Simulation summary

Compound; Case; Method; Remark; Segregation energy relative to the most stable site in bulk Ru (negative = favourable) [eV]
Al grain-boundary diffusion in the (11-21)[1-100] symmetric tilt GB of HCP Ru; -; DFT (r2SCAN); this method missed its lab check; -0.57
Si diffusion along the coincidence interface of Ru(0001) with Si-terminated 3C-SiC(111); coincidence-site match of 4:3 surface cells, θ = 30°, SiC strain 1.4%, 1.4%; DFT (r2SCAN); "this method missed its lab check; an idealized interface"; -0.53